Relaxed structures from a DFT study of these cases:
- P on Si's site with added H near the interface of HfO2/SiO2 on Si(001)
- P on Si's site near the interface of HfO2/SiO2 on Si(001)

They can include metastable forms and reference structures, such as a clean host or a free molecule. Learned potentials proposed many of the starting structures, and made any amorphous part.

A periodic cell (H5Hf33O130PSi121, charge +2), relaxed in r2SCAN:
290
Lattice="10.8885 0 0 0 10.8885 0 1.0762 -0.3654 37.9438" pbc="T T T"
O 2.859 2.74 0.179
O 8.331 8.128 0.234
Si 9.473 9.281 0.223
Si 4.039 3.864 0.25
Si 2.018 7.049 0.322
Si 1.589 1.743 0.387
Si 4.117 9.399 0.37
Si 7.523 1.812 0.52
Si 7.212 6.976 0.464
Si 9.196 3.597 0.565
Si 0.264 8.158 1.517
Si 2.835 0.055 1.585
Si 5.688 2.79 1.635
Si 8.493 0.038 1.693
Si 3.031 5.472 1.702
Si 5.643 8.213 1.717
Si 0.099 2.78 1.84
Si 8.325 5.391 1.784
Si 4.286 1.372 2.937
Si 1.571 4.163 3.042
Si 9.815 6.8 2.961
Si 1.537 9.543 2.974
Si 7.049 9.583 3.014
Si 6.938 4.111 3.137
Si 4.349 6.818 3.09
Si 9.786 1.309 3.174
Si 2.936 2.726 4.344
Si 8.432 8.178 4.334
Si 5.646 0.036 4.372
Si 8.354 2.72 4.44
Si 0.226 5.491 4.436
Si 2.921 8.201 4.37
Si 0.26 -0.04 4.481
Si 5.644 5.484 4.51
Si 4.266 9.573 5.748
Si 1.604 1.388 5.769
Si 6.981 1.379 5.774
Si 4.251 4.072 5.754
Si 9.732 4.108 5.768
Si 1.562 6.882 5.772
Si 7.082 6.853 5.752
Si 9.734 9.513 5.776
Si 8.356 0.003 7.108
Si 0.219 2.747 7.128
Si 5.635 2.749 7.145
Si 2.87 5.443 7.091
Si 5.707 8.251 7.087
Si 2.939 0.04 7.161
Si 8.383 5.465 7.168
Si 11.083 8.185 7.165
H 5.48 5.648 7.391
P 4.597 6.525 8.201
Si 9.738 1.347 8.469
Si 4.32 1.385 8.519
Si 1.561 4.124 8.52
Si 7.032 4.06 8.507
Si 9.748 6.813 8.53
Si 1.6 9.513 8.49
Si 7.031 9.559 8.531
Si 11.074 -0.034 9.839
Si 2.961 2.782 9.849
Si 2.988 8.147 9.815
Si 5.686 0.035 9.89
Si 8.376 2.681 9.873
Si 5.705 5.401 9.94
Si 11.095 5.458 9.904
Si 8.377 8.177 9.89
Si 1.566 1.374 11.077
Si 9.691 4.085 11.205
Si 1.611 6.841 11.197
Si 4.35 9.504 11.176
Si 7.032 1.356 11.302
Si 4.293 4.106 11.304
Si 6.994 6.845 11.255
Si 9.713 9.539 11.275
Si 2.958 0.07 12.416
Si 11.069 2.658 12.46
Si 8.335 5.446 12.605
Si 2.95 5.532 12.63
Si 11.115 8.173 12.595
Si 8.329 -0.044 12.721
Si 5.683 2.73 12.682
Si 5.675 8.202 12.667
Si 1.527 4.051 13.73
Si 1.672 9.595 13.759
Si 4.275 1.301 13.934
Si 9.79 1.319 13.934
Si 9.735 6.812 13.941
Si 7.009 4.113 14.057
Si 4.247 6.928 14.063
Si 7.004 9.489 14.189
Si 2.622 2.526 15.092
Si 10.938 5.184 15.11
Si 0.557 0.177 15.198
Si 8.729 2.95 15.229
Si 5.839 5.765 15.349
Si 3.279 8.779 15.264
Si 5.101 10.418 15.279
Si 8.248 7.844 15.493
O 1.56 1.394 15.601
O 9.844 4.075 15.675
O 7.064 6.759 15.755
H 0.846 5.82 16.178
O 3.055 3.337 16.416
O 8.183 2.159 16.535
O 11.204 10.23 16.575
H 5.378 -0.018 16.67
O 5.082 5.435 16.738
O 2.484 8.644 16.706
O 8.921 8.096 16.959
Si 1.282 9.353 17.579
O 6.478 3.576 17.819
Si 7.844 2.724 18.032
Si 2.583 3.381 17.979
O 10.025 5.905 17.97
O 1.06 3.98 18.068
Si 5.311 4.652 18.141
Si 9.783 7.49 18.222
O 11.223 8.229 18.236
O 9.218 3.473 18.491
O 2.672 1.887 18.552
O 3.826 4.205 18.643
Si 10.495 4.496 18.664
O 1.967 10.265 18.709
O 7.387 1.536 18.991
O 5.959 5.568 19.294
Si 2.071 0.77 19.549
O 8.99 7.732 19.628
O 0.57 1.293 19.892
O 6.658 10.08 19.979
O 10.722 4.762 20.221
Si 7.52 0.553 20.265
O 9.126 0.288 20.389
Si 6.393 5.199 20.822
O 2.945 0.594 20.88
Si 10.378 1.049 21.05
O 7.835 4.534 21.067
Si 9.194 8.004 21.229
Hf 5.992 8.82 21.332
O 5.284 4.166 21.435
O 6.392 6.678 21.503
O 10.377 8.963 21.546
O 7.089 1.207 21.664
O 3.253 5.765 21.656
Hf 9.714 4.477 21.846
O 10.022 2.434 21.888
O 4.14 8.239 21.856
O 9.318 6.594 22.077
O 1.545 7.703 22.14
O 7.863 8.594 22.056
O 2.856 3.149 22.166
Si 3.889 4.375 22.195
O 11.012 0.286 22.331
Si 3.01 7.194 22.36
O 5.373 10.3 22.583
Hf 3.156 1.045 22.805
O 11.293 4.828 23.141
Hf 0.687 9.24 23.112
Hf 7.582 6.659 23.34
O 2.573 9.964 23.281
Hf 6.576 0.859 23.554
O 4.907 1.979 23.593
O 1.581 1.821 23.723
O 3.836 4.615 23.849
O 6.47 5.028 23.812
O 8.859 4.876 23.94
Hf 10.428 1.546 23.958
O 8.404 1.998 24.006
O 3.344 7.223 24.036
O 5.875 7.638 24.024
Hf 4.426 9.208 24.13
Hf 1.843 3.837 24.17
O 11.46 7.836 24.649
Hf 10.429 6.042 24.734
O 10.631 10.609 24.728
O 8.732 7.466 24.787
O 6.211 10.156 24.897
O 3.708 0.35 25.047
Hf 7.499 3.621 25.009
Hf 5.036 5.94 24.977
O 10.994 3.086 25.251
O 1.378 5.489 25.464
O 6.58 1.682 25.555
Hf 4.541 2.217 25.728
O 2.711 3.019 25.894
O 5.584 4.027 25.922
Hf 2.15 7.328 26.002
O 3.709 8.784 26.027
O 6.696 6.283 26.314
O 3.756 6.036 26.502
O 8.597 9.778 26.519
O 9.784 5.999 26.606
Hf 6.813 -0.241 26.761
O 1.447 0.787 26.846
Hf 8.292 7.597 26.782
Hf 10.514 10.431 26.781
O 7.99 3.766 26.903
O 1.271 9.128 26.86
Hf 3.011 10.486 26.896
O 9.916 1.464 27.024
Hf 0.929 2.726 27.147
O 4.681 0.896 27.35
O 6.495 8.815 27.555
Hf 6.501 4.925 27.883
O 9.967 7.949 28.017
O 1.931 6.907 28.063
O 7.259 1.135 28.194
O 10.382 3.919 28.203
O 2.233 3.795 28.315
Hf 8.867 2.502 28.369
O 4.896 3.666 28.439
Hf 3.368 5.479 28.479
O 8.015 6.177 28.544
Hf 9.947 5.862 28.74
O 5.214 6.39 28.843
O 2.762 9.722 28.854
O 10.611 10.34 28.868
Hf 0.828 8.52 28.963
Hf 5.588 1.883 29.193
O 0.916 1.872 29.348
O 7.286 3.475 29.399
Hf 5.762 8.328 29.381
O 5.394 10.478 29.648
O 3.722 1.508 29.902
O 11.057 6.948 30.114
Hf 2.35 2.973 30.19
O 9.264 1.885 30.271
O 2.897 5.122 30.374
O 7.376 8.208 30.368
Hf 3.591 10.361 30.506
Hf 10.889 0.497 30.573
O 9.525 4.667 30.743
O 4.396 8.47 30.888
O 0.925 9.37 30.876
O 5.848 2.498 31.236
Hf 7.919 3.246 31.378
O 1.936 0.866 31.607
O 1.051 3.698 31.648
Si 7.702 8.415 31.934
Si 10.571 4.511 31.951
O 3.498 3.39 32.065
O 7.069 4.929 32.081
Hf 11.154 7.872 32.109
O 9.163 7.859 32.214
O 9.876 0.094 32.274
O 2.385 7.221 32.256
O 7.447 9.964 32.309
Hf 2.506 5.193 32.434
Si 4.824 2.603 32.5
O 7.808 1.723 32.646
O 11.226 5.823 32.619
O 3.21 9.845 32.7
O 6.494 7.598 32.757
Si 8.402 0.254 32.908
O 4.25 1.133 32.911
O 4.717 5.949 32.944
Hf 4.052 7.961 32.935
Si 2.74 0.481 32.986
O 9.764 3.597 33.068
Si 6.366 5.946 33.081
O 5.433 3.324 33.839
O 11.206 8.716 33.921
O 1.921 0.782 34.316
O 2.417 5.196 34.413
O 8.261 0.068 34.541
O 7.176 5.844 34.507
Si 9.978 3.446 34.714
O 3.411 7.624 34.817
O 11.499 2.892 35.087
O 8.791 2.52 35.278
O 9.634 4.916 35.29
O 9.256 7.473 35.259
Si 10.759 8.136 35.337
Si 1.948 1.966 35.423
O 3.481 2.545 35.358
Si 5.106 2.801 35.351
Si 8.481 6.063 35.448
Si 2.435 6.458 35.409
Si 7.807 1.25 35.532
O 6.194 1.581 35.532
O 11.825 6.994 35.761
O 5.432 3.81 36.61
O 10.797 9.234 36.588
O 1.851 1.28 36.906
O 2.871 5.879 36.886
O 8.143 0.781 37.048
O 7.867 5.999 36.968
H 5.841 9.612 37.11
H 10.786 3.689 37.205
O 4.121 7.884 37.871

A periodic cell (H5Hf33O130PSi121, charge +2), relaxed in r2SCAN:
290
Lattice="10.8885 0 0 0 10.8885 0 1.0762 -0.3654 37.9438" pbc="T T T"
O 2.87 2.753 0.173
Si 4.05 3.879 0.247
O 8.343 8.144 0.224
Si 9.49 9.295 0.217
Si 2.038 7.07 0.322
Si 1.602 1.755 0.39
Si 4.136 9.421 0.377
Si 7.538 1.829 0.52
Si 7.229 6.991 0.462
Si 9.211 3.611 0.57
Si 0.285 8.175 1.487
Si 2.851 0.077 1.584
Si 5.706 2.819 1.619
Si 8.522 0.056 1.67
Si 3.047 5.487 1.689
Si 5.66 8.224 1.706
Si 0.118 2.79 1.835
Si 8.336 5.408 1.777
Si 4.295 1.419 2.933
Si 9.849 6.811 2.944
Si 1.589 4.176 3.046
Si 1.555 9.55 2.963
Si 7.073 9.603 2.991
Si 6.952 4.129 3.139
Si 4.368 6.829 3.083
Si 9.803 1.319 3.171
Si 5.682 0.079 4.324
Si 2.938 8.198 4.345
Si 8.482 8.21 4.284
Si 8.372 2.734 4.418
Si 2.949 2.763 4.362
Si 0.249 5.501 4.428
Si 0.288 -0.03 4.46
Si 5.655 5.503 4.505
Si 7.149 6.848 5.711
Si 4.273 9.624 5.685
Si 1.625 1.388 5.772
Si 7.001 1.397 5.761
Si 4.288 4.103 5.796
Si 9.746 4.114 5.763
Si 1.589 6.885 5.776
Si 9.768 9.521 5.763
Si 5.979 8.52 6.829
Si 8.401 0.035 7.07
Si 0.212 2.728 7.111
Si 5.642 2.732 7.133
Si 2.849 5.418 7.125
Si 2.962 0.037 7.16
Si 8.405 5.472 7.161
Si 0.203 8.169 7.154
H 4.959 7.443 7.897
Si 4.317 1.391 8.526
Si 9.73 1.372 8.493
Si 1.529 4.083 8.535
Si 6.989 4.098 8.479
Si 9.753 6.813 8.538
Si 1.58 9.521 8.479
Si 7.092 9.614 8.546
P 4.068 6.58 8.714
Si 11.06 -0.04 9.842
Si 5.681 0.04 9.88
Si 8.331 2.712 9.861
Si 2.942 2.758 9.86
Si 5.634 5.374 9.947
Si 11.067 5.431 9.906
Si 2.887 8.172 9.931
Si 8.378 8.164 9.889
Si 1.547 1.361 11.098
Si 9.663 4.069 11.222
Si 6.965 6.833 11.24
Si 4.374 9.513 11.211
Si 7.021 1.356 11.309
Si 4.272 4.054 11.341
Si 1.541 6.779 11.272
Si 9.699 9.529 11.289
Si 2.952 0.051 12.413
Si 11.044 2.639 12.459
Si 8.305 5.439 12.594
Si 11.085 8.164 12.618
Si 8.319 -0.048 12.717
Si 5.668 2.7 12.704
Si 2.945 5.498 12.655
Si 5.67 8.175 12.675
Si 1.504 4.022 13.744
Si 1.657 9.588 13.774
Si 4.258 1.277 13.957
Si 9.771 1.308 13.954
Si 9.701 6.798 13.95
Si 6.99 4.106 14.069
Si 4.236 6.91 14.08
Si 6.994 9.478 14.191
Si 2.606 2.5 15.1
Si 10.915 5.172 15.105
Si 0.537 0.16 15.198
Si 8.709 2.943 15.226
Si 3.262 8.759 15.263
Si 5.082 10.385 15.282
Si 5.822 5.753 15.353
Si 8.229 7.835 15.498
O 1.547 1.37 15.616
O 9.824 4.067 15.681
O 7.04 6.756 15.759
H 0.824 5.824 16.164
O 3.041 3.327 16.414
O 8.162 2.152 16.533
O 11.18 10.212 16.576
H 5.363 -0.054 16.673
O 5.065 5.426 16.743
O 2.468 8.63 16.706
O 8.906 8.087 16.96
Si 1.265 9.342 17.578
O 6.466 3.571 17.823
Si 7.83 2.715 18.032
Si 2.57 3.372 17.978
O 10.01 5.895 17.968
O 1.047 3.972 18.063
Si 5.297 4.645 18.146
Si 9.769 7.48 18.223
O 11.211 8.216 18.238
O 2.66 1.877 18.549
O 9.207 3.461 18.49
O 3.812 4.195 18.645
Si 10.482 4.486 18.662
O 1.951 10.256 18.705
O 7.374 1.527 18.991
O 5.946 5.562 19.297
Si 2.059 0.761 19.547
O 8.978 7.724 19.63
O 11.448 1.286 19.892
O 6.651 10.072 19.981
O 10.712 4.753 20.218
Si 7.511 0.546 20.265
O 9.117 0.283 20.389
Si 6.387 5.193 20.823
O 2.934 0.586 20.878
Si 10.369 1.043 21.051
O 7.83 4.528 21.065
Si 9.188 7.998 21.23
Hf 5.986 8.813 21.335
O 5.28 4.159 21.438
O 6.388 6.671 21.505
O 10.373 8.956 21.544
O 7.081 1.201 21.664
O 3.248 5.759 21.658
Hf 9.708 4.471 21.846
O 10.016 2.429 21.888
O 4.134 8.233 21.856
O 9.313 6.588 22.078
O 1.539 7.696 22.142
O 7.858 8.588 22.059
O 2.851 3.143 22.167
Si 3.884 4.369 22.197
O 11.003 0.279 22.332
Si 3.005 7.188 22.362
O 5.366 10.295 22.584
Hf 3.151 1.039 22.803
O 11.288 4.822 23.14
Hf 0.681 9.234 23.112
Hf 7.577 6.655 23.342
O 2.567 9.959 23.281
Hf 6.571 0.854 23.554
O 4.901 1.973 23.592
O 1.577 1.814 23.722
O 6.465 5.023 23.813
O 3.832 4.609 23.851
O 8.855 4.872 23.942
Hf 10.423 1.541 23.96
O 8.399 1.992 24.006
O 3.34 7.218 24.037
O 5.87 7.633 24.024
Hf 4.421 9.204 24.132
Hf 1.838 3.831 24.17
O 11.455 7.832 24.65
Hf 10.425 6.037 24.734
O 10.629 10.604 24.73
O 8.729 7.463 24.788
O 6.207 10.152 24.897
O 3.704 0.345 25.046
Hf 7.495 3.616 25.01
Hf 5.032 5.935 24.978
O 10.991 3.081 25.252
O 1.374 5.484 25.463
O 6.576 1.678 25.554
Hf 4.536 2.213 25.725
O 2.707 3.014 25.894
O 5.58 4.022 25.924
Hf 2.146 7.323 26.003
O 3.706 8.779 26.029
O 6.693 6.28 26.314
O 3.753 6.032 26.503
O 8.593 9.776 26.519
O 9.782 5.997 26.607
Hf 6.809 -0.243 26.762
O 1.444 0.783 26.848
Hf 8.29 7.595 26.782
Hf 10.511 10.427 26.783
O 7.987 3.763 26.903
O 1.269 9.125 26.86
Hf 3.008 10.483 26.896
O 9.914 1.461 27.025
Hf 0.927 2.723 27.149
O 4.678 0.895 27.35
O 6.494 8.812 27.555
Hf 6.5 4.923 27.884
O 9.965 7.949 28.015
O 1.928 6.904 28.063
O 7.257 1.134 28.194
O 10.38 3.916 28.203
O 2.232 3.794 28.316
Hf 8.865 2.499 28.369
O 4.895 3.667 28.444
Hf 3.367 5.478 28.481
O 8.014 6.176 28.545
Hf 9.946 5.86 28.74
O 5.214 6.39 28.844
O 2.761 9.719 28.854
O 10.61 10.339 28.87
Hf 0.827 8.519 28.963
Hf 5.587 1.882 29.193
O 0.917 1.871 29.35
O 7.287 3.475 29.399
Hf 5.764 8.327 29.382
O 5.394 10.477 29.647
O 3.723 1.506 29.904
O 11.056 6.947 30.113
Hf 2.351 2.972 30.192
O 9.264 1.883 30.272
O 2.897 5.121 30.376
O 7.379 8.212 30.369
Hf 3.59 10.359 30.505
Hf 10.89 0.496 30.575
O 9.528 4.666 30.743
O 4.397 8.469 30.886
O 0.929 9.369 30.875
O 5.851 2.496 31.236
Hf 7.921 3.246 31.379
O 1.938 0.865 31.609
O 1.054 3.695 31.652
Si 7.707 8.418 31.935
Si 10.575 4.51 31.952
O 3.502 3.39 32.066
O 7.074 4.929 32.082
Hf 11.159 7.87 32.108
O 9.168 7.861 32.215
O 9.879 0.096 32.277
O 2.391 7.219 32.255
O 7.451 9.965 32.314
Hf 2.51 5.192 32.438
Si 4.827 2.602 32.501
O 7.811 1.725 32.649
O 11.23 5.821 32.619
O 3.214 9.845 32.699
O 6.499 7.598 32.756
Si 8.406 0.256 32.912
O 4.253 1.133 32.914
O 4.723 5.949 32.947
Hf 4.057 7.961 32.934
Si 2.744 0.48 32.987
O 9.769 3.597 33.07
Si 6.372 5.946 33.084
O 5.439 3.324 33.839
O 11.217 8.714 33.919
O 1.927 0.782 34.32
O 2.423 5.201 34.417
O 8.266 0.072 34.546
O 7.186 5.847 34.508
Si 9.985 3.449 34.715
O 3.418 7.631 34.816
O 11.505 2.893 35.09
O 8.796 2.525 35.28
O 9.643 4.92 35.291
O 9.268 7.477 35.258
Si 10.77 8.14 35.337
Si 1.955 1.967 35.426
O 3.488 2.55 35.358
Si 5.113 2.806 35.352
Si 8.492 6.068 35.449
Si 2.446 6.464 35.413
Si 7.812 1.255 35.535
O 6.199 1.586 35.536
O 11.836 6.999 35.768
O 5.441 3.82 36.605
O 10.81 9.245 36.581
O 1.861 1.284 36.91
O 2.895 5.894 36.889
O 7.879 6.007 36.969
O 8.151 0.792 37.053
H 5.868 9.639 37.124
H 10.803 3.705 37.211
O 4.141 7.909 37.867

A periodic cell (H5Hf33O130PSi121, charge +2), relaxed in r2SCAN:
290
Lattice="10.8885 0 0 0 10.8885 0 1.0762 -0.3654 37.9438" pbc="T T T"
O 2.845 2.736 0.177
O 8.307 8.128 0.225
Si 9.462 9.271 0.228
Si 4.03 3.856 0.254
Si 1.998 7.046 0.333
Si 1.579 1.735 0.386
Si 4.097 9.395 0.381
Si 7.508 1.798 0.522
Si 7.201 6.966 0.461
Si 9.171 3.586 0.561
Si 0.237 8.143 1.514
Si 2.817 0.055 1.583
Si 5.673 2.776 1.623
Si 8.486 0.028 1.681
Si 3.031 5.469 1.687
Si 5.625 8.187 1.702
Si 0.077 2.768 1.816
Si 8.312 5.386 1.776
Si 4.264 1.376 2.945
Si 1.536 4.171 3.012
Si 9.784 6.798 2.985
Si 1.522 9.532 2.966
Si 7.033 9.563 2.993
Si 6.925 4.1 3.123
Si 4.339 6.807 3.1
Si 9.775 1.304 3.17
Si 5.619 -0.008 4.336
Si 2.876 2.736 4.309
Si 8.391 8.175 4.347
Si 8.346 2.724 4.415
Si 0.224 5.491 4.426
Si 2.908 8.191 4.352
Si 5.65 5.465 4.5
Si 0.248 10.838 4.462
Si 7.006 1.31 5.71
Si 4.193 4.101 5.719
Si 4.265 9.534 5.748
Si 1.593 1.375 5.759
Si 9.743 4.092 5.759
Si 7.043 6.833 5.794
Si 1.577 6.866 5.771
Si 9.73 9.502 5.771
Si 5.412 2.504 6.911
Si 2.938 0.021 7.135
Si 8.359 -0.014 7.106
Si 0.223 2.738 7.115
Si 2.907 5.478 7.138
Si 8.473 5.529 7.135
Si 0.216 8.184 7.144
Si 5.658 8.199 7.136
H 6.282 3.638 7.624
Si 9.726 1.361 8.462
Si 1.558 4.125 8.508
P 4.299 6.818 8.48
Si 1.579 9.534 8.485
Si 7.027 9.547 8.523
Si 4.274 1.349 8.565
Si 9.785 6.859 8.557
Si 7.221 4.318 8.697
Si 11.066 -0.014 9.838
Si 5.708 0.033 9.884
Si 8.386 2.684 9.9
Si 2.945 2.802 9.852
Si 5.626 5.527 9.928
Si 11.1 5.455 9.898
Si 2.965 8.182 9.855
Si 8.385 8.202 9.896
Si 1.559 1.391 11.089
Si 9.699 4.103 11.232
Si 1.6 6.815 11.226
Si 4.374 9.538 11.208
Si 7.021 1.369 11.318
Si 4.299 4.12 11.294
Si 7 6.883 11.273
Si 9.716 9.56 11.289
Si 2.959 0.08 12.404
Si 11.07 2.666 12.465
Si 2.967 5.535 12.64
Si 8.326 5.464 12.601
Si 11.125 8.188 12.585
Si 8.335 -0.023 12.725
Si 5.681 2.751 12.678
Si 5.684 8.221 12.685
Si 1.531 4.058 13.74
Si 1.672 9.614 13.766
Si 4.271 1.317 13.932
Si 9.735 6.831 13.937
Si 9.789 1.337 13.954
Si 7.007 4.13 14.066
Si 4.257 6.941 14.079
Si 7.011 9.515 14.204
Si 2.624 2.528 15.092
Si 10.936 5.203 15.101
Si 0.554 0.184 15.192
Si 8.726 2.97 15.224
Si 5.844 5.779 15.348
Si 3.279 8.793 15.257
Si 5.095 10.431 15.275
Si 8.254 7.863 15.489
O 1.567 1.394 15.603
O 9.84 4.099 15.67
O 7.071 6.776 15.745
H 0.844 5.848 16.164
O 3.058 3.345 16.413
O 8.178 2.177 16.529
O 11.196 10.24 16.572
H 5.359 0.008 16.664
O 5.092 5.448 16.739
O 2.483 8.658 16.698
O 8.927 8.108 16.954
Si 1.28 9.367 17.573
O 6.472 3.578 17.825
Si 7.842 2.732 18.03
Si 2.582 3.393 17.976
O 10.028 5.917 17.966
O 1.058 3.991 18.059
Si 5.311 4.663 18.142
Si 9.787 7.501 18.22
O 11.227 8.24 18.233
O 9.216 3.485 18.485
O 2.673 1.901 18.554
O 3.823 4.222 18.638
Si 10.494 4.506 18.66
O 1.969 10.279 18.699
O 7.395 1.538 18.985
O 5.961 5.576 19.295
Si 2.071 0.78 19.546
O 8.992 7.742 19.625
O 0.569 1.3 19.89
O 6.659 10.085 19.977
O 10.722 4.767 20.217
Si 7.521 0.558 20.263
O 9.127 0.291 20.39
Si 6.394 5.203 20.822
O 2.945 0.599 20.876
Si 10.379 1.053 21.05
O 7.837 4.537 21.065
Si 9.195 8.009 21.228
Hf 5.993 8.824 21.33
O 5.285 4.17 21.433
O 6.393 6.682 21.504
O 10.379 8.967 21.545
O 7.088 1.212 21.66
O 3.253 5.768 21.655
Hf 9.716 4.482 21.844
O 10.023 2.439 21.886
O 4.142 8.242 21.855
O 9.317 6.598 22.073
O 1.546 7.706 22.139
O 7.863 8.599 22.054
O 2.857 3.151 22.164
Si 3.889 4.379 22.194
O 11.015 0.29 22.329
Si 3.011 7.197 22.36
O 5.374 10.303 22.581
Hf 3.157 1.048 22.803
O 11.295 4.831 23.14
Hf 0.688 9.242 23.112
Hf 7.583 6.663 23.34
O 2.575 9.967 23.279
Hf 6.577 0.862 23.552
O 4.906 1.98 23.592
O 1.583 1.823 23.723
O 3.837 4.618 23.848
O 6.471 5.031 23.811
O 8.861 4.879 23.938
Hf 10.429 1.549 23.957
O 8.405 2 24.004
O 3.346 7.226 24.035
O 5.876 7.64 24.025
Hf 4.427 9.211 24.13
Hf 1.844 3.839 24.17
O 11.461 7.838 24.648
Hf 10.43 6.043 24.735
O 10.632 10.611 24.727
O 8.734 7.468 24.788
O 6.213 10.159 24.894
O 3.709 0.351 25.047
Hf 7.5 3.623 25.008
Hf 5.037 5.942 24.977
O 10.995 3.088 25.25
O 1.379 5.49 25.464
O 6.581 1.683 25.553
Hf 4.542 2.217 25.727
O 2.712 3.02 25.893
O 5.585 4.028 25.92
Hf 2.151 7.329 26.002
O 3.711 8.785 26.027
O 6.697 6.283 26.314
O 3.757 6.037 26.502
O 8.598 9.778 26.519
O 9.785 5.999 26.606
Hf 6.814 -0.242 26.76
O 1.448 0.787 26.845
Hf 8.293 7.597 26.783
Hf 10.516 10.431 26.78
O 7.991 3.765 26.902
O 1.272 9.128 26.861
Hf 3.012 10.486 26.898
O 9.917 1.464 27.023
Hf 0.929 2.726 27.147
O 4.683 0.895 27.35
O 6.496 8.815 27.555
Hf 6.501 4.923 27.882
O 9.966 7.947 28.019
O 1.932 6.907 28.063
O 7.26 1.135 28.193
O 10.382 3.918 28.203
O 2.233 3.795 28.315
Hf 8.867 2.501 28.368
O 4.897 3.664 28.436
Hf 3.367 5.479 28.48
O 8.015 6.176 28.544
Hf 9.947 5.86 28.742
O 5.214 6.389 28.843
O 2.762 9.722 28.855
O 10.612 10.34 28.866
Hf 0.827 8.518 28.965
Hf 5.589 1.883 29.192
O 0.916 1.871 29.347
O 7.286 3.473 29.398
Hf 5.762 8.326 29.381
O 5.396 10.476 29.648
O 3.723 1.507 29.901
O 11.058 6.944 30.115
Hf 2.35 2.971 30.19
O 9.264 1.883 30.271
O 2.899 5.119 30.375
O 7.375 8.202 30.367
Hf 3.594 10.36 30.506
Hf 10.889 0.495 30.573
O 9.524 4.665 30.742
O 4.397 8.468 30.888
O 0.92 9.367 30.877
O 5.847 2.496 31.235
Hf 7.918 3.243 31.379
O 1.936 0.862 31.604
O 1.05 3.695 31.648
Si 7.701 8.41 31.933
Si 10.57 4.507 31.951
O 3.496 3.386 32.066
O 7.068 4.925 32.079
Hf 11.152 7.868 32.111
O 9.162 7.854 32.214
O 9.874 0.091 32.272
O 2.384 7.217 32.257
O 7.446 9.959 32.306
Hf 2.505 5.189 32.437
Si 4.822 2.6 32.5
O 7.805 1.718 32.644
O 11.224 5.818 32.621
O 3.208 9.841 32.699
O 6.493 7.593 32.757
Si 8.4 0.249 32.906
O 4.249 1.128 32.908
O 4.715 5.945 32.943
Hf 4.05 7.957 32.937
Si 2.739 0.476 32.984
O 9.762 3.59 33.065
Si 6.364 5.941 33.08
O 5.43 3.319 33.841
O 11.202 8.71 33.924
O 1.917 0.777 34.313
O 2.418 5.192 34.416
O 8.258 0.061 34.538
O 7.173 5.838 34.505
Si 9.975 3.437 34.711
O 3.411 7.618 34.819
O 11.496 2.885 35.086
O 8.787 2.512 35.276
O 9.632 4.909 35.285
O 9.254 7.464 35.261
Si 10.756 8.13 35.341
Si 1.944 1.958 35.422
O 3.478 2.537 35.357
Si 5.103 2.794 35.352
Si 8.479 6.054 35.447
Si 2.435 6.453 35.414
Si 7.803 1.242 35.53
O 6.19 1.573 35.529
O 11.824 6.987 35.762
O 5.428 3.8 36.614
O 10.794 9.225 36.593
O 1.845 1.268 36.902
O 2.868 5.876 36.893
O 8.136 0.77 37.046
O 7.864 5.981 36.965
H 5.83 9.605 37.125
H 10.758 3.673 37.199
O 4.078 7.903 37.878
